{"compound": "Mo2FeNaO8", "space_group": "No. 15", "method": "r2SCAN+U", "density [g/cm³]": 3.73, "energy above competing phases [meV/atom]": 2}
{"compound": "CoVB3", "space_group": "No. 63", "method": "DFT-PBE", "density [g/cm³]": 6.04, "energy above competing phases [meV/atom]": -16, "cohesive energy [eV/atom]": 6.45, "states at Fermi level [per eV per atom]": 0.36}
{"compound": "MgS2O7", "space_group": "No. 1", "method": "DFT-HSE06", "volume [Å³/atom]": 13.4}
{"compound": "Au2CdIn2Bi", "space_group": "R3m", "method": "DFT-r2SCAN", "net magnetic moment [μB/atom]": 0.00}
{"compound": "AlSrGeH", "space_group": "No. 156", "method": "DFT-r2SCAN", "formation energy [eV/atom]": -0.61}
{"compound": "AuAgS2", "space_group": "No. 131", "method": "DFT-HSE06", "net magnetic moment [μB/atom]": 0.00}
{"compound": "Mn4N3", "space_group": "No. 221", "method": "DFT-r2SCAN", "formation energy [eV/atom]": -0.53}
{"compound": "HgP2N4", "space_group": "No. 82", "method": "r2SCAN+rVV10", "net magnetic moment [μB/atom]": 0.00}
{"compound": "AuLi2As", "space_group": "No. 63", "method": "HSEsol", "formation energy [eV/atom]": -0.62}
{"compound": "MoMg3N4", "space_group": "No. 63", "method": "DFT-r2SCAN", "volume [Å³/atom]": 13.3}
{"compound": "CoNaGe2O6", "space_group": "No. 15", "method": "r2SCAN+rVV10", "net magnetic moment [μB/atom]": 0.00}
{"compound": "CrMgO4", "space_group": "No. 82", "method": "r2SCAN+U", "formation energy [eV/atom]": -2.10, "observed": "CrMgO4 (phase not stated): formation enthalpy = -318.3 kcal/mol"}